Simulation summary

- quartz (SiO2) (space group P3_221), silicon self-interstitial (Si_i), total magnetic moment 0 μB for q = +4 and 1 μB for q = +3, metastable configuration at q = +4: r2SCAN (remark: a lower electronic state was found; one charge is never the lowest (negative U); an unsure charge correction; one vibration describes it poorly; such values missed their lab check) Huang–Rhys factor S for relaxation in charge state +4 from the geometry of charge state +3 80, 1D effective phonon energy ħΩ, charge +4, +4/+3 CCD 32 meV, Huang–Rhys factor S for relaxation in charge state +3 from the geometry of charge state +4 120, 1D effective phonon energy ħΩ, charge +3, +4/+3 CCD 19 meV, emission FWHM at 0 K for electron capture in charge state +4 0.51 eV
- monoclinic HfO2, cadmium-on-hafnium substitution (Cd_Hf), spin magnetic moments of 0 and 1 μB in charge states 0 and -1, respectively: r2SCAN (remark: one charge is never the lowest (negative U); one vibration describes it poorly; from an extrapolated curve; such values missed their lab check) Huang–Rhys factor S for relaxation in charge state 0 from the geometry of charge state -1 22